Calculations on GeTeS4 (space group P1) with r²SCAN+rVV10 yield a computed energy band gap of 0.60 eV. With GW (G₀W₀@r²SCAN), we obtain for TiGeF₆ (space group R3, #146) a computed energy band gap of 7.40 eV. With HSE06 hybrid DFT, we obtain for NH4CrCl3 (space group Pnma) a computed energy band gap of 1.01 eV. With r2SCAN meta-GGA, we obtain for ZrSn2 (space group Cmcm) a computed energy band gap of 0.00 eV. Calculations on strontium hexaaluminate (Al₁₂SrO₁₉) with HSE06 hybrid DFT yield a computed energy band gap of 6.55 eV. Experimentally, it has a band gap of 7.6 eV (magnetoplumbite, approximate). With HSE06+D3, we obtain for ScSbS3 (space group Pnma) a computed energy band gap of 1.94 eV. Calculations on Cu₂SiO₅ (space group P2/c, #13) with r2SCAN meta-GGA yield a computed energy band gap of 1.19 eV. With DD-r²SCANH, we obtain for akimotoite (MgSiO3) (space group R-3) a computed energy band gap of 10.26 eV. When MgSiO3 (enstatite, Pbca) is measured, the band gap is 8.8 eV (300 K, normal-incidence specular reflectance).